Simulation summary

Task: estimate the r²SCAN result for AuSnSb [F-43m].
Answer: density 9.289 g/cm³, mean distance to the nearest neighbour 2.939 Å, lattice constant a 6.788 Å and mean distance from the Au site to its 8 nearest neighbours 2.939 Å

Task: estimate the HSE06 result for Rb2PdSSe [#8].
Answer: density 4.566 g/cm³, mean distance to the nearest neighbour 2.820 Å, lattice constant a 13.48 Å, lattice constant b 10.06 Å, lattice constant c 8.410 Å and β of the conventional cell 97.75 °

Task: estimate the r²SCAN result for Fr4Mg2TeSe3 [#8].
Answer: density 5.257 g/cm³, mean distance to the nearest neighbour 3.077 Å, lattice constant a 16.46 Å, lattice constant b 6.953 Å, lattice constant c 7.944 Å and β of the conventional cell 114.9 °

Task: estimate the r²SCAN result for Cs2LiCoI6 [#164].
Answer: density 4.632 g/cm³, mean distance to the nearest neighbour 2.960 Å, lattice constant a 8.069 Å, lattice constant c 6.950 Å and mean distance from the Co site to its 6 nearest neighbours 2.661 Å

Q: What does HSE06 give for Ba2PbBr3I3 [P-6]?
A: The density is 5.660 g/cm³ and the mean distance to the nearest neighbour is 3.344 Å.

Task: estimate the r²SCAN result for Mn2IrO4 [#74] (Imma ordered phase, 46% dissimilar pairs) (remark: not the ground state).
Answer: density 7.763 g/cm³, mean distance to the nearest neighbour 2.042 Å, lattice constant a 5.798 Å, lattice constant b 6.403 Å and lattice constant c 8.437 Å

Q: What does PBEsol give for CrV3 [#129]?
A: The density is 6.837 g/cm³, the mean distance to the nearest neighbour is 2.518 Å, the lattice constant a is 2.909 Å, the lattice constant c is 11.76 Å and the mean distance from the Cr site to its 13 nearest neighbours is 2.643 Å.

Task: estimate the HSE06 result for Pb2Hg6Se4Te3S [#42].
Answer: density 7.249 g/cm³, mean distance to the nearest neighbour 2.728 Å, lattice constant a 9.033 Å, lattice constant b 9.093 Å, lattice constant c 26.20 Å and mean distance from the Hg site to its 4 nearest neighbours 2.746 Å

Q: What does r²SCAN give for Sr4Hg5La [#123]?
A: The density is 8.025 g/cm³, the mean distance to the nearest neighbour is 3.406 Å, the lattice constant a is 3.952 Å, the lattice constant c is 19.77 Å and the mean distance from the Hg site to its first shell of neighbours is 3.540 Å.

Task: estimate the r²SCAN result for Hf8Ni [#139].
Answer: density 13.30 g/cm³, mean distance to the nearest neighbour 2.922 Å, lattice constant a 10.69 Å, lattice constant c 3.248 Å and mean distance from the Hf site to its 14 nearest neighbours 3.206 Å

Task: estimate the r²SCAN result for Pd7Cd [#225] ((110) biaxial strain, ε = +2.4%).
Answer: density 11.29 g/cm³, mean distance to the nearest neighbour 2.731 Å, shortest distance from Cd to its first shell of neighbours 2.731 Å, longest distance from Cd to its first shell of neighbours 2.857 Å and strain normal to the (110) plane -2.115 %

Q: What does rVV10 give for C20H10Cl8O4 [#2]?
A: The density is 1.867 g/cm³, the mean distance to the nearest neighbour is 1.314 Å, the lattice constant a is 5.465 Å, the lattice constant b is 5.709 Å, the lattice constant c is 17.72 Å and the mean distance from the Cl site to its first shell of neighbours is 1.737 Å.